{"formula": "diamond cubic Si", "sg": "Fd-3m", "case": "interstitial Nb, charge 0, spin 1/2, about C3v symmetry, nucleus: Si with 4 Si at 2.36 Å, 5.93 Å from the atom with the most spin, mean of 3 alike", "xc": "PBEsol on HSE06 geometries", "remark": "sensitive to the k-mesh; the isotropic part lacks core polarization", "isotropic HFCC of ²⁹Si [MHz]": -11.8, "silicon-29 dipolar hyperfine coupling constant (A∥ − A_iso)/2 [MHz]": -1.03}
{"formula": "aqueous Ge–H oxidation of germanium, modeled as a GeH(GeH3)2-H cluster, with HOCl as the oxidant", "case": "extra explicit H2O: 3, etchant: 1 mol/L, mechanism: one-step oxidation", "xc": "ωB97M-V/C-PCM//B3LYP-D4", "remark": "this method missed its lab check; B3LYP-D4 and ωB97M-V disagree, so the saddle may be misplaced; ωB97M-V's barriers for Ge and SiGe are far above those from measured etch rates", "effective activation Gibbs energy at 25 °C (maximum rise above the lowest preceding minimum, reactants included) [kJ/mol]": 139.3, "log10 of the per-bond transition state theory rate in s⁻¹ at 25 °C in 1 M etchant": -11.6}
{"formula": "SiMe3Cl adsorbed on bare rutile TiO2(110)", "case": "undissociated, 0.87 molecules/nm²", "xc": "HSE06-D3//r2SCAN+rVV10", "remark": "not checked against measurements; depends on the slab's thickness; at best metastable, as a reacted form is lower in r2SCAN+rVV10", "adsorption energy, defined as E(adsorbate/surface) − E(surface) − E(free adsorbate) [eV]": -1.10}
{"formula": "cubic In2O3", "case": "Cu-for-In substitution, In site with 6 O ligands, mean bond length 2.18 Å, net spin moment 3 μB when the charge is +1 and 2 μB when it is 0", "xc": "HISS", "remark": "the spin is unsure; the carrier changes its orbital on the way; the host also self-traps holes; such barriers missed their lab check, and real ones can be far lower", "E_b (Marcus), hole capture, q = 0 [eV]": 0.02}
{"formula": "bare β-Si3N4(0001)", "case": "reaction HfCl3* → HfCl2* + Cl* (further dissociation; following HfCl4 → HfCl3* + Cl*; the grafted Hf is bonded to three N of the surface), surface cell area 1.50 nm²", "xc": "transition-state theory on HSE06-D3(BJ)//r2SCAN+rVV10", "remark": "not checked against measurements", "log10(k/s⁻¹) at 100 °C": 5.4, "log10(k/s⁻¹) at 200 °C": 6.9, "log10(k/s⁻¹) at 300 °C": 7.9, "log10(k/s⁻¹) at 400 °C": 8.6}
{"formula": "monoclinic HfO2", "sg": "P21/c", "case": "Ca on Hf's site", "xc": "DD-RSH-CAM", "d_min(Ca–O), q = +2 [Å]": 2.15, "Ca off-site displacement, q = +2 [Å]": 0.23, "d_min(Ca–O), q = +1 [Å]": 2.15, "Ca off-site displacement, q = +1 [Å]": 0.25, "d_min(Ca–O), q = 0 [Å]": 2.20, "Ca off-site displacement, q = 0 [Å]": 0.18}
{"formula": "the reaction CHCHC(C)O* + O* → CCHC(C)O* + OH* on Ru(10-15)", "xc": "optB88-vdW//rev-vdW-DF2", "remark": "the same calculation in rev-vdW-DF2 missed its lab check", "activation barrier with respect to the separately adsorbed reactants [eV]": 1.33}
{"formula": "gas-phase electron-impact dissociative ionization e + RuBr(CO)4 → RuBr(CO)3⁺ + CO + 2e", "xc": "B2GP-PLYP-D3(BJ)//ωB97X-D3(BJ)", "remark": "not checked against measurements", "thermodynamic energy threshold E_thr at 0 K [eV]": 9.18}
{"formula": "loss of one Br atom from adsorbed AlBr3 to the Mo(111) surface, leaving AlBr2* and Br*", "xc": "optB88-vdW//rev-vdW-DF2", "remark": "the same calculation in rev-vdW-DF2 missed its lab check", "E_TS − E_IS, with the adsorbed reactant as initial state [eV]": 0.15, "transition-state level on the energy profile, with the gas-phase reactant as zero [eV]": -3.95}
{"formula": "cubic C", "sg": "Fd-3m", "case": "uniaxial tension along [100] superimposed on a constant hydrostatic tensile stress of 2 GPa, other stress components relaxed, stress and strain relative to the hydrostatic state", "xc": "DFT (r2SCAN)", "bond length d of the most stretched C–C pair at a tensile strain of 42.5% [Å]": 1.826}
{"formula": "H_i in a-In-Ga-Zn-O (In:Ga:Zn = 5:1:6)", "xc": "HSE06 (relaxed in HSE06)", "remark": "a learned potential made the glass; the activation energy is too high, to judge by measurements", "standard deviation across samples of the long-range diffusion barrier starting from the lowest-energy site, charge +1 [eV]": 0.09}
{"formula": "iPrOH adsorbed on dried amorphous SiO2, with strained, exposed Si and 1.4 free OH per nm²", "case": "coverage 0.69 per nm², intact", "xc": "HSE06-D3//r2SCAN+rVV10", "remark": "the same calculation in r2SCAN+rVV10 missed its lab check; one small patch, and a learned potential made the glass; the surface is metastable, as it has a lower form; at best metastable, as a reacted form is lower in r2SCAN+rVV10", "adsorption energy, defined as E(adsorbate/surface) − E(surface) − E(free adsorbate) [eV]": -1.44}
{"formula": "Si0.5Ge0.5(100)-(2×1) with one H on each dimer atom, after exchanging 4.9 H per nm² for Cl", "case": "removal of one surface atom as SiCl(g), surface unit cell of 1.23 nm²", "xc": "r2SCAN+rVV10", "remark": "not checked against measurements; an upper bound; one random arrangement of the alloy", "removal energy at the easiest site found, with any ligands taken from the surface [eV]": 5.62}
{"formula": "gas-phase reaction SiI3N(CH3)2 → CH3NCH2 + SiHI3", "xc": "transition-state theory on PBE0-D3(BJ) with Lindemann falloff", "remark": "the same calculation in ωB97M-V missed its lab check on main-group rates", "log10 of the rate constant in s⁻¹ at 300 °C in 100 Pa of N2": -12.9}
{"formula": "stack of α-In2Se3 (fourfold side down), α-In2Se3 (fourfold side down) and α-In2Se3 (fourfold side up) (bottom to top) in AbBcA BcCaB CbAaC stacking", "case": "sites labeled bottom to top, uppercase for anions and lowercase for cations", "xc": "r2SCAN+rVV10", "remark": "not checked against measurements; rough, as the gap is nearly or fully closed", "areal binding energy per interlayer interface [meV/Å^2]": 16.03, "potential step (top vacuum minus bottom vacuum) [mV]": -1065.5, "vertical 2D polarization (up is positive) [pC/m]": -9.434}
{"formula": "antipolar orthorhombic (Pbca) Hf0.5Zr0.5O2 with In on 18.8% of the cation sites and compensating vacancies on 4.69% of the O sites", "case": "stress-free, one quasi-random Hf13Zr13In6O61 cell", "xc": "DFT (LDA)", "remark": "not checked against measurements", "shortest lattice parameter of the pseudocubic cell [Å]": 5.013, "b_pc (a_pc ≤ b_pc ≤ c_pc) [Å]": 5.053, "longest pseudocubic lattice parameter [Å]": 5.159}
{"formula": "clean Ge(001)-(2×1) capped with a single atomic layer of P", "case": "reaction 2 P (top layer) → P2(g) + a dimer vacancy (desorption of a group V dimer) at the two atoms of one dimer (bare P and bare P), surface cell area 2.56 nm²", "xc": "rev-vdW-DF2//r2SCAN+rVV10", "remark": "not checked against measurements; for the first to leave a perfect terrace", "reaction energy ΔE_r to the isolated products [eV]": 4.43}
{"formula": "aqueous [TiF3(OH)(H2O)2]", "case": "distorted octahedral, singlet", "xc": "B3LYP-D4/C-PCM with no outer waters", "shortest Ti–F bond length [Å]": 1.814, "maximum bond length r_max(Ti–F) [Å]": 1.834, "bond distance between titanium and the hydroxyl oxygen [Å]": 1.803, "shortest titanium–water bond length [Å]": 2.214, "largest Ti–O_w bond distance [Å]": 2.283}
{"formula": "Cd⁺ + O + 2e⁻ channel of gas-phase CdO electron ionization", "xc": "r2SCAN-D4//ωB97X-D3(BJ)", "remark": "not checked against measurements; the neutral has a lower form", "thermodynamic energy threshold E_thr at 0 K [eV]": 9.94}
{"formula": "reaction Rh(cyclo[CH2CH2CHCHCH2CHCHCH])(Cp)* → Rh(Cp)* + cyclo[CH2CH2CHCHCH2CHCHCH]* on Rh(211)", "xc": "RPBE//rev-vdW-DF2", "remark": "the barrier may be far too high, as the path may not begin at the reactant's lowest pose", "E_TS − E_IS, with the adsorbed reactant as initial state [eV]": 0.90}
{"formula": "individual Si atom on an uncovered GaN(10-10) substrate", "xc": "DFT-PBEsol", "remark": "not checked against measurements; the adatom is metastable, as it's lower once it enters or rearranges the surface", "atomic adsorption energy with respect to the isolated atom (negative means binding) [eV]": -3.684}
{"formula": "gaseous CF2NO", "xc": "ωB97M-V//ωB97X-D3(BJ)", "remark": "not checked against measurements", "adiabatic electron affinity [eV]": 2.03}
{"formula": "cubic Ag", "sg": "Fm-3m", "case": "interstitial O, ground-state configuration, O adjacent to 6 Ag, O2 gas as the O reservoir", "xc": "PBEsol on rescaled r2SCAN geometries", "remark": "the same calculation in r2SCAN missed its lab check on heats of solution", "solution energy E_sol excluding zero-point energy [eV]": 0.28, "solution energy including r2SCAN zero-point energy [eV]": 0.29}
{"formula": "polar Pca2₁ phase of HfO2 with 6.25 cat.% Ca and compensating vacancies on 3.12% of O sites", "case": "single-domain (111) epitaxial film at +2% in-plane biaxial strain, single Hf30Ca2O62 SQS, 1 ∥ long axis, 3 ∥ polarization defined relative to the fluorite phase", "xc": "DFT (LDA)", "remark": "not checked against measurements", "piezoelectric modulus d33,f of a laterally clamped film along the surface normal [pm/V]": 6.01}
{"formula": "bare TiN(100)", "case": "reaction Zr(NMe2)4 → C8H23N4Zr* + H* (by C-H scission, on the surface's metal atoms; Zr(NMe2)4 = tetrakis(dimethylamido)zirconium) at a full inhibitor layer of bis(dimethylamino)dimethylsilane (bound by SiMe2(NMe2)2 → SiC4H12N* + C2H6N*; 1.1 per nm²), less one molecule per cell,, 1.78 nm² cell, gas at 10 Pa", "xc": "transition-state theory on rev-vdW-DF2//r2SCAN+rVV10", "remark": "not checked against measurements; assumes that the H is carried off; its electronic state is in doubt; with estimated vibrations", "log10 of the net rate per site in s⁻¹ at 150 °C, ignoring competing reactions": -3.4, "log10 of the net rate per site in s⁻¹ at 250 °C, ignoring competing reactions": -0.3, "log10 of the net rate per site in s⁻¹ at 350 °C, ignoring competing reactions": 1.8}
{"formula": "B2 AlNi", "case": "Mg-for-Ni substitution", "xc": "DFT (r2SCAN)", "remark": "not checked against measurements", "defect relaxation volume [Å3]": 9.2, "dE_f/dε for biaxial strain in the (001) plane, tension positive [meV/%]": -73, "formation energy change per unit tensile strain under [100] uniaxial stress [meV/%]": -22}
{"formula": "substitutional S at the Nb site 0.7 Å below the Si-terminated NbSi2(10-12) surface", "case": "off-site relaxation of S", "xc": "rev-vdW-DF2", "remark": "this method missed its lab check on pure metals", "E_f(S_Nb) referenced to H2S(g) − H2(g) and solid Nb [eV]": 0.90, "energy change on moving the impurity to this site from an equivalent site 4.1 Å below the surface [eV]": -2.86}
{"formula": "magnesium-doped tetragonal ZrO2 (space group P42/nmc) with Mg on 3.12% of its cation sites and compensating vacancies on 1.56% of its O sites", "case": "Zr31MgO63 SQS supercell, one configuration, matched to the polar phase's (001) plane at 0% biaxial strain, own lowest-energy orientation", "xc": "DFT (r2SCAN)", "remark": "not checked against measurements", "mean electronic dielectric constant": 4.97}
{"formula": "the reaction CpH* → (Cp)* + H* on Ir(111)", "xc": "harmonic transition-state theory on optB88-vdW//rev-vdW-DF2", "remark": "the same calculation in rev-vdW-DF2 missed its lab check on barriers", "200 °C forward rate constant, log10(k/s⁻¹)": 7.0, "300 °C forward rate constant, log10(k/s⁻¹)": 8.1, "400 °C forward rate constant, log10(k/s⁻¹)": 8.9, "log10 of the backward rate constant in site⁻¹ s⁻¹ at 300 °C and unit coverages": 4.3, "log10 of the probability of reaction per surface impingement from the gas at 300 °C": 0.0}
{"formula": "Ta interstitial in a-TaC", "case": "starting positions at the largest voids, after relaxation, mean over sites", "xc": "DFT (r2SCAN)", "remark": "a learned potential made the glass", "Bader charge of Ta at rest [e]": 1.41, "Bader volume of Ta at rest [Å3]": 13.3, "magnetic moment of Ta at rest [μ_B]": 0.0, "nearest-neighbour distance from Ta at its equilibrium position [Å]": 2.15}
{"formula": "aqueous cleavage of the Si-O bond of SiF3-OSi(CH3)3 (a cluster model of a silylated oxide or low-k film) by water", "case": "in neat water with 3 additional explicit waters, associative route", "xc": "LC-ωPBE-D3(BJ)/SMD//B3LYP-D4", "remark": "this method missed its lab check", "Int3 adduct free energy vs. free reactants (25 °C) [kJ/mol]": 25.9, "Gibbs free energy of the fourth transition state (Si-O bond cleavage) relative to the separated reactants at 25 °C [kJ/mol]": 44.9, "free energy of the product complex with respect to the isolated reactants at 25 °C [kJ/mol]": 25.0}
{"formula": "reaction NiCl2* + Si* → NiCl* + SiCl* on Ni/Si-terminated NiSi(111)", "xc": "RPBE//rev-vdW-DF2", "activation barrier with respect to the separately adsorbed reactants [eV]": 0.49}